First-principles data

Calculations on monoclinic BaMg₂Zn₂ in C2/m with DFT (PBEsol) yield a D(E) averaged from about 0.2 eV below to about 0.2 eV above E_F of 0.694 states/eV per atom, an unscreened plasma energy averaged over polarisation directions of 4.343 eV and a ρ_0λ averaged over transport directions of 14.37 10⁻¹⁶ Ω m².

Calculations on trigonal HfNb₃C₂P₂ in P3m1 with HSE06 hybrid DFT yield a D(E) averaged from about 0.2 eV below to about 0.2 eV above E_F of 0.212 states/eV per atom.

With HSE06 hybrid DFT, we obtain for orthorhombic Na₂Pd₃ in Immm a D(E) averaged from about 0.2 eV below to about 0.2 eV above E_F of 0.347 states/eV per atom.

Calculations on α-TiAu (uniaxial [001] strain of +2.4%) with r2SCAN+SOC yield a D(E) averaged from about 0.2 eV below to about 0.2 eV above E_F of 0.497 states/eV per atom, an average v_F of 4.443 10⁵ m/s, a strain energy of 3.448 meV atom⁻¹ and a σ_uniaxial (tensile > 0) of 2.647 GPa.